According to GGA-PBEsol, ordered CdS₀.₇₅Te₀.₂₅(010) (Cm) (6.4 Å film) has a conduction band minimum below the vacuum level of 4.0 eV.
At the HSE06 hybrid DFT level, a 2D form of ZnPSeS₂ shows a conduction band minimum below the vacuum level of 3.5 eV.
According to r2SCAN meta-GGA, K2NiF4-type potassium tetrafluorozincate(001) (13.0 Å film) has a conduction band minimum below the vacuum level of 0.5 eV.
At the MS1 level, the (101) surface of K2SCl4Br2 (I4/m) (22.7 Å film) shows a conduction band minimum below the vacuum level of 4.0 eV.
At the PBEsol+D3 level, Hg₃SeTe₂(100) (I-4m2) (9.1 Å film) shows a conduction band minimum below the vacuum level of 4.3 eV.
At the SG4 level, lanthanum yttrium oxide(10-11) (R-3) (9.8 Å film) shows a conduction band minimum below the vacuum level of 1.0 eV.
At the HSE06 hybrid DFT level, barium nickelate(11-20) (P6₃mc) (8.4 Å film) shows a conduction band minimum below the vacuum level of 4.0 eV.
At the GGA-PBEsol level, mercury sulfide(110) (P4₂/mnm) (12.7 Å film) shows a conduction band minimum below the vacuum level of 5.2 eV.
According to r2SCAN meta-GGA, the (110) surface of Cs2CrF6 (Fm-3m) (12.6 Å film) has a conduction band minimum below the vacuum level of 6.1 eV.
According to HSEsol, scandium(III) sulfide(100) (Fddd) (3.7 Å film) has a conduction band minimum below the vacuum level of 3.8 eV.
At the v2-sregTM level, a 2D form of platinum diselenide (R-3m) (3 layers) shows a conduction band minimum below the vacuum level of 4.7 eV.
According to HSE03, a 2D form of SbAt₃ (R-3) (2 layers) has a conduction band minimum below the vacuum level of 4.1 eV.
At the HSE06 hybrid DFT level, AlGa₂Sb₃(10-10) (P6₃mc) (7.5 Å film) shows a conduction band minimum below the vacuum level of 3.8 eV.
According to HISS, PtNa₂Se₂(100) (Cmc2₁) (3.7 Å film) has a conduction band minimum below the vacuum level of 2.8 eV.
According to HISS, the (100) surface of Na4OI2 (I4/mmm) (11.6 Å film) has a conduction band minimum below the vacuum level of 1.9 eV.
According to PBEsol+D3(BJ), the (001) surface of CaZnP (C2/m) (18.8 Å film) has a conduction band minimum below the vacuum level of 2.2 eV.
According to r2SCAN+rVV10, the (110) surface of Rb2PdF3Br (Amm2) (9.0 Å film) (remark: doubtful: the cells may differ in a second way, such as a distortion that only some of them made, so their differences needn't come from the stated change) has a conduction band minimum below the vacuum level of 3.4 eV.
According to vdW-DF2, AgLaOSe(100) (P4/nmm) (6.1 Å film) has a conduction band minimum below the vacuum level of 3.7 eV.
At the r2SCAN+rVV10 level, Cr₂Mg₂O₇(110) (C2/m) (14.8 Å film) shows a conduction band minimum below the vacuum level of 4.7 eV.
At the HSE06 hybrid DFT level, TiVLiSe₄(010) (Cm) (6.9 Å film) shows a conduction band minimum below the vacuum level of 4.7 eV.
At the r2SCAN meta-GGA level, iron(II) tantalate(010) (C2/m) (5.6 Å film) shows a conduction band minimum below the vacuum level of 2.7 eV.
According to DFT-LDA, AlCrF₆(11-20) (R-3) (7.4 Å film) has a conduction band minimum below the vacuum level of 7.1 eV.
According to BEEF-vdW, NiRhP(100) (P4/nmm) (5.2 Å film) has a conduction band minimum below the vacuum level of 5.1 eV.
At the DFT-LDA level, a neutral S vacancy (site 2 of 3) in a sheet of Sb2S3 (30-atom cell) shows a conduction band minimum below the vacuum level of 4.2 eV.